Task: estimate the r²SCAN result for α-Ta5Si3 in I4/mcm.
Answer: vibrational free energy at 50 K 40 meV/atom, vibrational free energy at 100 K 37 meV/atom, vibrational free energy at 200 K 21 meV/atom, vibrational free energy at 298 K -4 meV/atom, vibrational free energy at 600 K -124 meV/atom and vibrational free energy at 1000 K -340 meV/atom

Q: What does r²SCAN+rVV10 give for Y3In3TiTe8 in R-3m?
A: The vibrational free energy at 50 K is 17 meV/atom, the vibrational free energy at 100 K is 9 meV/atom, the vibrational free energy at 200 K is -21 meV/atom, the vibrational free energy at 298 K is -63 meV/atom, the vibrational free energy at 600 K is -237 meV/atom and the vibrational free energy at 1000 K is -527 meV/atom.

Q: What does r²SCAN give for Ba4HfO6 in R-3c?
A: The vibrational free energy at 50 K is 42 meV/atom, the vibrational free energy at 100 K is 38 meV/atom, the vibrational free energy at 200 K is 21 meV/atom, the vibrational free energy at 298 K is -5 meV/atom, the vibrational free energy at 600 K is -127 meV/atom and the vibrational free energy at 1000 K is -346 meV/atom.

Q: What does r²SCAN give for ErPO4 (erbium phosphate) in I4_1/amd?
A: The vibrational free energy at 50 K is 90 meV/atom, the vibrational free energy at 100 K is 89 meV/atom, the vibrational free energy at 200 K is 81 meV/atom, the vibrational free energy at 298 K is 67 meV/atom, the vibrational free energy at 600 K is -6 meV/atom and the vibrational free energy at 1000 K is -155 meV/atom.

Task: estimate the r²SCAN result for MgSeO4 (magnesium selenate) in Pnma.
Answer: vibrational free energy at 50 K 78 meV/atom, vibrational free energy at 100 K 77 meV/atom, vibrational free energy at 200 K 69 meV/atom, vibrational free energy at 298 K 53 meV/atom, vibrational free energy at 600 K -26 meV/atom and vibrational free energy at 1000 K -186 meV/atom

Q: What does r²SCAN give for Tb3ReO7 in Amm2?
A: The vibrational free energy at 50 K is 60 meV/atom, the vibrational free energy at 100 K is 58 meV/atom, the vibrational free energy at 200 K is 47 meV/atom, the vibrational free energy at 298 K is 28 meV/atom, the vibrational free energy at 600 K is -68 meV/atom and the vibrational free energy at 1000 K is -252 meV/atom.

Task: estimate the r²SCAN result for BaBi2F8 in C2/m.
Answer: vibrational free energy at 50 K 36 meV/atom, vibrational free energy at 100 K 32 meV/atom, vibrational free energy at 200 K 14 meV/atom, vibrational free energy at 298 K -14 meV/atom, vibrational free energy at 600 K -143 meV/atom and vibrational free energy at 1000 K -372 meV/atom

Task: estimate the r²SCAN+U result for SrMoSiO5 in C2/c.
Answer: vibrational free energy at 50 K 76 meV/atom, vibrational free energy at 100 K 74 meV/atom, vibrational free energy at 200 K 66 meV/atom, vibrational free energy at 298 K 51 meV/atom, vibrational free energy at 600 K -30 meV/atom and vibrational free energy at 1000 K -192 meV/atom

Task: estimate the r²SCAN result for Gd2MoO3(SeO3)3 in P-1.
Answer: vibrational free energy at 50 K 68 meV/atom, vibrational free energy at 100 K 66 meV/atom, vibrational free energy at 200 K 56 meV/atom, vibrational free energy at 298 K 38 meV/atom, vibrational free energy at 600 K -52 meV/atom and vibrational free energy at 1000 K -226 meV/atom

Task: estimate the r²SCAN result for LaNi4Si in Cmmm.
Answer: vibrational free energy at 50 K 34 meV/atom, vibrational free energy at 100 K 31 meV/atom, vibrational free energy at 200 K 14 meV/atom, vibrational free energy at 298 K -14 meV/atom, vibrational free energy at 600 K -141 meV/atom and vibrational free energy at 1000 K -368 meV/atom

Task: estimate the r²SCAN result for L12 VRh3.
Answer: vibrational free energy at 50 K 33 meV/atom, vibrational free energy at 100 K 30 meV/atom, vibrational free energy at 200 K 14 meV/atom, vibrational free energy at 298 K -12 meV/atom, vibrational free energy at 600 K -137 meV/atom and vibrational free energy at 1000 K -362 meV/atom

Q: What does r²SCAN give for Sr5Au2O8 in I4/mmm?
A: The vibrational free energy at 50 K is 50 meV/atom, the vibrational free energy at 100 K is 47 meV/atom, the vibrational free energy at 200 K is 33 meV/atom, the vibrational free energy at 298 K is 11 meV/atom, the vibrational free energy at 600 K is -98 meV/atom and the vibrational free energy at 1000 K is -299 meV/atom.

Task: estimate the r²SCAN result for Sr2Ag2TeSeF2 in P4mm.
Answer: vibrational free energy at 50 K 24 meV/atom, vibrational free energy at 100 K 18 meV/atom, vibrational free energy at 200 K -7 meV/atom, vibrational free energy at 298 K -44 meV/atom, vibrational free energy at 600 K -199 meV/atom and vibrational free energy at 1000 K -465 meV/atom

Task: estimate the r²SCAN+U result for CoMnWO6 in P-31c.
Answer: vibrational free energy at 50 K 74 meV/atom, vibrational free energy at 100 K 72 meV/atom, vibrational free energy at 200 K 65 meV/atom, vibrational free energy at 298 K 51 meV/atom, vibrational free energy at 600 K -27 meV/atom and vibrational free energy at 1000 K -185 meV/atom

Q: What does r²SCAN give for B1 lithium bromide?
A: The vibrational free energy at 50 K is 27 meV/atom, the vibrational free energy at 100 K is 22 meV/atom, the vibrational free energy at 200 K is 0.0 meV/atom, the vibrational free energy at 298 K is -33 meV/atom, the vibrational free energy at 600 K is -178 meV/atom and the vibrational free energy at 1000 K is -430 meV/atom.

Q: What does r²SCAN give for KTl(CN)4 (potassium tetracyanothallate(III)) in I4_1/a?
A: The vibrational free energy at 50 K is 84 meV/atom, the vibrational free energy at 100 K is 79 meV/atom, the vibrational free energy at 200 K is 61 meV/atom, the vibrational free energy at 298 K is 33 meV/atom, the vibrational free energy at 600 K is -88 meV/atom and the vibrational free energy at 1000 K is -301 meV/atom.

Q: What does r²SCAN give for Sr2PN3 in Cmce?
A: The vibrational free energy at 50 K is 74 meV/atom, the vibrational free energy at 100 K is 72 meV/atom, the vibrational free energy at 200 K is 63 meV/atom, the vibrational free energy at 298 K is 46 meV/atom, the vibrational free energy at 600 K is -39 meV/atom and the vibrational free energy at 1000 K is -207 meV/atom.

Q: What does r²SCAN+rVV10 give for Sn2SeS3 in Cm?
A: The vibrational free energy at 50 K is 35 meV/atom, the vibrational free energy at 100 K is 31 meV/atom, the vibrational free energy at 200 K is 14 meV/atom, the vibrational free energy at 298 K is -14 meV/atom, the vibrational free energy at 600 K is -141 meV/atom and the vibrational free energy at 1000 K is -369 meV/atom.

Task: estimate the r²SCAN+rVV10 result for In2TeSe4 in I4/m.
Answer: vibrational free energy at 50 K 22 meV/atom, vibrational free energy at 100 K 16 meV/atom, vibrational free energy at 200 K -11 meV/atom, vibrational free energy at 298 K -49 meV/atom, vibrational free energy at 600 K -209 meV/atom and vibrational free energy at 1000 K -482 meV/atom

Task: estimate the r²SCAN+U result for Co10Ge3O16 in R-3m.
Answer: vibrational free energy at 50 K 65 meV/atom, vibrational free energy at 100 K 64 meV/atom, vibrational free energy at 200 K 56 meV/atom, vibrational free energy at 298 K 41 meV/atom, vibrational free energy at 600 K -42 meV/atom and vibrational free energy at 1000 K -208 meV/atom

Task: estimate the r²SCAN+rVV10 result for Fe(H2PO2)3 (ferric hypophosphite) in R-3.
Answer: vibrational free energy at 50 K 152 meV/atom, vibrational free energy at 100 K 151 meV/atom, vibrational free energy at 200 K 144 meV/atom, vibrational free energy at 298 K 132 meV/atom, vibrational free energy at 600 K 72 meV/atom and vibrational free energy at 1000 K -50 meV/atom

Q: What does r²SCAN+rVV10 give for KPrSiSe4 in P2_1?
A: The vibrational free energy at 50 K is 29 meV/atom, the vibrational free energy at 100 K is 23 meV/atom, the vibrational free energy at 200 K is -1 meV/atom, the vibrational free energy at 298 K is -36 meV/atom, the vibrational free energy at 600 K is -185 meV/atom and the vibrational free energy at 1000 K is -442 meV/atom.

Task: estimate the r²SCAN result for Li4Ta3NbO12 in R3.
Answer: vibrational free energy at 50 K 69 meV/atom, vibrational free energy at 100 K 68 meV/atom, vibrational free energy at 200 K 61 meV/atom, vibrational free energy at 298 K 46 meV/atom, vibrational free energy at 600 K -35 meV/atom and vibrational free energy at 1000 K -198 meV/atom

Task: estimate the r²SCAN result for ZnBe3Te4 in P-43m.
Answer: vibrational free energy at 50 K 43 meV/atom, vibrational free energy at 100 K 39 meV/atom, vibrational free energy at 200 K 22 meV/atom, vibrational free energy at 298 K -4 meV/atom, vibrational free energy at 600 K -126 meV/atom and vibrational free energy at 1000 K -345 meV/atom